Simulation summary

(101) surface of α-cristobalite SiO2 with a single-silanol density of 4.9 nm⁻², surface O atom (bonded to Si, and to Ti of the adsorbate; 0.3 Å below the adsorbate-free surface's top heavy atom) beside the adsorbed product of the step O-Ti(C5H5)(NMe2)2* + O3 → O-Ti(NMe2)2(C5H5O3)* (earlier: TiCp(NMe2)3 binds at O-H and loses NMe2 as HNMe2), coverage = 0.61/nm2 / PBEsol ΔSCF on r2SCAN+rVV10 geometries (remark: its lab check passed, but had no case like this; the product may have lower forms) / O 1s core ionization energy (relative to the vacuum level of the surface with no adsorbate, calibrated using one experimental peak) 536.78 eV / ΔE_B(O 1s) relative to the substrate line -1.16 eV
OH-terminated m-HfO2(-111) (terminal OH: 2.3 nm⁻², bridging OH: 2.3 nm⁻²), surface O atom (bonded to H and Hf, and to Sn of the adsorbate; 0.1 Å above the adsorbate-free surface's top heavy atom) beside intact adsorbed Sn(NMe2)4, coverage = 0.76/nm2 / r2SCAN ΔSCF on r2SCAN+rVV10 geometries (remark: its lab check passed, but had no case like this; at best metastable, as a reacted form is lower) / O 1s core ionization energy (relative to the vacuum level of the surface with no adsorbate, calibrated using one experimental peak) 536.56 eV / ΔE_B(O 1s) relative to the substrate line 1.36 eV / initial-state O 1s chemical shift referenced to the substrate signal 0.59 eV / relaxation contribution to the O 1s chemical shift with respect to the substrate peak 0.77 eV
bare Cu(111) slab, O atom (in CO; bonded to C; one of 2 alike) of the adsorbed product of the step Co(C5H5)(CO)* → Co(C5H5)* + CO* (earlier: CoCp(CO)2 dissociates at its bond to CO), coverage = 1.14/nm2 / RPBE ΔSCF on r2SCAN+rVV10 geometries (remark: its lab check passed, but had no case like this; may be in another magnetic state; the product may have lower forms) / O 1s core-level binding energy (CLBE, Fermi-level reference, aligned to one measured peak) 531.34 eV
bare hexagonal La2O3(0001) surface, surface O atom (bonded to 3 La, and to B of the adsorbate; 0.1 Å above the adsorbate-free surface's top heavy atom) beside reacted B2H6 (rearranged), coverage = 0.83/nm2 / HSE06 ΔSCF on r2SCAN+rVV10 geometries (remark: its lab check passed, but had no case like this; other products may be lower; a little less sure, as it converged slowly) / O 1s core ionization energy (relative to the vacuum level of the surface with no adsorbate, calibrated using one experimental peak) 534.91 eV
hydroxylated α-Al2O3(0001), with 15.3 bridging OH per nm², O atom (in a molecule with no bond to the surface; bonded to C and Hf; one of 4 alike) of intact adsorbed Hf(OtBu)4, coverage 0.73 per nm² / r2SCAN ΔSCF on r2SCAN+rVV10 geometries (remark: its lab check passed, but had no case like this) / O 1s core ionization energy (relative to the vacuum level of the surface with no adsorbate, calibrated using one experimental peak) 535.65 eV / ΔE_B(O 1s) relative to the substrate line 1.41 eV / initial-state O 1s chemical shift referenced to the substrate signal 1.40 eV / relaxation contribution to the O 1s chemical shift with respect to the substrate peak 0.01 eV
bare monoclinic ZrO2(-111), surface O atom (bonded to 2 Zr, and to Si of the adsorbate; level with the adsorbate-free surface's top heavy atom) beside intact adsorbed Si2H6, coverage 0.75 per nm² / HSE06 ΔSCF on r2SCAN+rVV10 geometries (remark: its lab check passed, but had no case like this; at best metastable, as a reacted form is lower) / O 1s core ionization energy (relative to the vacuum level of the surface with no adsorbate, calibrated using one experimental peak) 535.11 eV / ΔE_B(O 1s) relative to the substrate line -0.07 eV
bare Mo(110) slab, O atom (bonded to C and Ru, and to Mo of the surface; one of 3 alike) of intact adsorbed Ru(acac)3, coverage = 0.65/nm2 / r2SCAN ΔSCF on r2SCAN+rVV10 geometries (remark: its lab check passed, but had no case like this; partly dissociated, with a bond stretched by over 18%; at best metastable, as a reacted form is lower) / O 1s core-level binding energy (CLBE, Fermi-level reference, aligned to one measured peak) 531.53 eV
hydroxylated wurtzite ZnO(0001) with a bridging OH density of 5.6 × 10¹⁴ cm⁻², surface O atom (bonded to H and 2 Zn; accepting an H bond from O; 0.1 Å above the adsorbate-free surface's top heavy atom; one of 2 alike) beside intact adsorbed HfCp(NMe2)3, coverage = 0.92/nm2 / PBEsol ΔSCF on r2SCAN+rVV10 geometries (remark: its lab check passed, but had no case like this; the slab has an unscreened polarization field; partly dissociated, with a bond stretched by over 18%; the slab's own field lowers the top's lines by roughly 0.2 eV against the substrate's; a bond of the surface opens; less sure, as electrons probably drifted into a level that the hole pulls down) / O 1s core ionization energy (relative to the vacuum level of the surface with no adsorbate, calibrated using one experimental peak) 534.53 eV / ΔE_B(O 1s) relative to the substrate line 1.00 eV
sandwich of non-crystalline Al2O3 between TiN(001) slabs (oxygen content raised by 5.2 atoms per nm²), O atom (bonded to 1 Ti at 1.85 Å and 2 Al at 1.98 to 2.00 Å; bonded to the added Ti; 3.9 Å into the amorphous Al2O3 from the electrode's outer plane) at Ti on Al's site (2.2 Å into the amorphous Al2O3 from the electrode's outer plane) in a stack / LAK ΔSCF on r2SCAN geometries (remark: atoms' shifts narrowly missed their lab check; one small model of the interface; the stack has a lower, rebuilt form; the oxide's binding energies are probably too high) / O 1s XPS peak position in binding energy (E_F = 0, calibrated to one measured peak) 530.25 eV
Si0.5Ge0.5(100) surface with OH bound to the Si atom and H to the Ge atom of each dimer, on alternating sides of the row, O atom (in C5H13AlO; bonded to C and Al, and to Si of the surface) of reacted AlMe2(OiPr) (turned into C5H14AlO2 (with OH from the slab, on Si)), coverage = 0.82/nm2 / PBEsol ΔSCF on r2SCAN+rVV10 geometries (remark: its lab check passed, but had no case like this; one random arrangement of the alloy; other products may be lower) / O 1s core ionization energy (relative to the vacuum level of the surface with no adsorbate, calibrated using one experimental peak) 536.99 eV